Simulation summary

At the PET-MAD-S 1.6 (machine-learned potential) level, LaTh₃Zn₂ in Fmm2 shows an atomic volume of 27.2 A^3/atom.
According to HSE06@PBE, a sheet of 2H-Te₂W (number of layers: 2) has an electron affinity of 3.34 eV.
At the DFT-PBEsol level, the (11-20) surface of PbGeCSi in R3m (5.7 Å film) shows a specific surface energy of 1.08 J m-2.
At the DFT-PBE level, the (110) surface of chalcopyrite CuInS2 in I-42d (5.9 Å film) shows a valence band maximum below the vacuum level of 5.22 eV. In experiments on CuInS2 (I-42d), the ionisation energy is 5.05 eV.
According to PET-OMat-S (machine-learned potential), a neutral H interstitial in Mg2TiSnO6 in R3 (40-atom cell, from the pure elements) has a formation enthalpy of 0.48 eV.
At the HSE06@PBE level, a neutral Y-on-Al antisite (Y_{Al}) in AlO₃Y in R32 (40-atom simulation cell) shows a calculated largest eigenvalue gap in the neighborhood of the Fermi level of 6.135 eV and a calculated HOMO-LUMO energy gap ΔEHL of 6.135 eV.
According to DFT-r2SCAN, the (11-20) surface of FePd in R-3m (9.5 Å film) has a workfunction of 4.33 eV.
According to PET-OMAD-S (machine-learned potential), a neutral Ge-on-Si antisite (Ge_{Si}) (next to 4 C) in CGe₂Si in P3m1 (32-atom supercell, elemental reference states) has a formation enthalpy of 0.64 eV.
According to PET-OMat-S (machine-learned potential), a neutral Si vacancy (site 6 of 7) in GeSi7 in R3m (32-atom cell, Ge-rich) has a formation enthalpy of 3.44 eV.
At the DFT-PBE level, AuCuSn2 in P-3m1 (remark: doubtful: the average over energy may be far from the value at the Fermi level itself, and can even change the other way) shows a DOS near EF (about ±0.4 eV) of 0.332 states/eV per atom.
At the DFT-r2SCAN level, the (112̄0) facet of Al₅AsN₂P₂ in R3m (5.4-Å-thick slab) (remark: doubtful: it includes the strain energy of another functional's geometry) shows a specific surface energy of 0.73 J m-2.
At the r2SCAN+rVV10 level, Ge₄MgO₆Sn in Pmm2 shows an atomic volume of 14.9 A^3/atom.
According to MACE-MPA-0 (machine-learned potential), an In-for-Ge substitution (In_{Ge}) in GeHfN₄Sn₂ in Cm (site fraction 1/4) has an energy of substitution of 0.60 eV.
According to DFT-PBE, the (010) facet of CN₂Nb₂W in Amm2 (13.3-Å-thick slab) has a calculated energy band gap of 0.00 eV.
At the DFT-r2SCAN level, a neutral native S interstitial (Sᵢ) in Cd₅S₄Se in R3m (30-atom simulation cell) shows a calculated largest eigenvalue gap in the neighborhood of the Fermi level of 0.896 eV and a calculated HOMO-LUMO energy gap ΔEHL of 0.896 eV.
According to r2SCAN0, a neutral native N interstitial (Nᵢ) in Al₂InN₆Sc₃ in P4mm (48-atom simulation cell) (remark: doubtful) has a total spin moment ms of the cell of 0.500 μ_B and a largest on-site spin moment of 0.076 μ_B.
According to PBE+D3(BJ), As₂S₃Sb₂Te₃ in P1̄ has an atomic volume of 25.6 A^3/atom.
At the DFT-PBEsol level, an As-for-O substitution (As_{O}) in cubic perovskite KO₃Ta (site fraction 1/24) shows a total spin moment ms of the cell of 1.002 μ_B and a largest on-site spin moment of 0.363 μ_B.
At the PET-OMat-S (machine-learned potential) level, CoFe₃NiPd in Amm2 shows an atomic volume of 12.1 A^3/atom.
At the DFT (LDA) level, a Cl-for-O substitution (Cl_{O}) (site 2 of 4) in Mg₇O₈Zn in Cmmm (site fraction 1/16) shows an a of 6.060 Å, a b of 12.08 Å, a cell length c of 4.233 Å, a ⟨d⟩ from the doped site to its 6 NNs of 2.343 Å and a ΔV_atom/V_atom of 6.830 %.
According to SevenNet-0 (machine-learned potential), GeMoO₄ in Cmmm (remark: not the ground state; doubtful: it relaxed to a cell whose proportions differ from the given one's by over 8%) has a Hill-averaged shear modulus GH of 62.79 GPa, a Hill Young's modulus EH of 170.8 GPa, a Voigt-Reuss-Hill Poisson ratio ν_VRH of 0.360, a polycrystalline longitudinal sound velocity of 6.988 km/s, a transverse acoustic velocity vT in polycrystalline form of 3.267 km/s and an elastic-constant Debye temperature TD of 493.2 K.
At the DFT-PBEsol level, the (001) facet of GeSi₅W₃ in C2 (13.3-Å-thick slab) shows a mean nearest-neighbour (NN) spacing of 2.501 Å, a film thickness (nucleus to nucleus) of 11.28 Å and a shortest nearest-neighbor distance of 2.431 Å.
According to EAM (force field), the (111) facet of Al₂Ti in Fm3̄m (14.2-Å-thick slab) (remark: doubtful: the cells may differ in a second way, such as a distortion that only some of them made, so their differences needn't come from the stated change) has a specific surface energy of -0.88 J m-2.
According to DFT-r2SCAN, inverse perovskite InNSm₃ has a DOS near EF (about ±0.4 eV) of 1.930 states/eV per atom, an electron spin polarization in an energy window around EF of 63.41 % and a largest on-site spin moment of 5.255 μ_B.